the reaction Al(CH3)Cl2* → Al(CH3)Cl* + Cl* on Al-terminated D023-ZrAl3(110)
functional: rev-vdW-DF2
Al-Cl distance in the transition state (breaking bond): 3.16 Å
magnitude of the transition state's imaginary frequency (rigid slab): 70 cm-1
net Bader charge on the adsorbate in the transition state: -1.28 e
zero-point correction to the forward barrier: -0.01 eV

reaction AlCpCl* → Al(Cp)* + Cl* on Al/Ru-terminated RuAl(110)
functional: rev-vdW-DF2
Al-Cl distance in the transition state (breaking bond): 2.81 Å
magnitude of the transition state's imaginary frequency (rigid slab): 110 cm-1
net Bader charge on the adsorbate in the transition state: -0.03 e
zero-point correction to the forward barrier: -0.01 eV